Task: estimate the r2SCAN ΔSCF on r2SCAN+rVV10 geometries result for a surface Hf atom (bonded to 6 O, and to O of the adsorbate; 3.1 Å below the adsorbate-free surface's top heavy atom) beside the adsorbed product of the step O-H* + AlMe2(OiPr) → O-AlMe(OiPr)* + CH4 on amorphous HfO₂ bearing 6.7 OH groups per square nanometer (coverage = 0.84/nm2) (remark: its lab check passed, but had no case like this; one small patch, and a learned potential made the glass; the product may have lower forms; less sure for a transition metal in a compound).
Answer: Hf 4f7/2 binding energy shift relative to the substrate peak 0.57 eV, initial-state contribution to the substrate-referenced hafnium 4f7/2 binding-energy shift 0.49 eV and relaxation contribution to the Hf 4f7/2 chemical shift with respect to the substrate peak 0.08 eV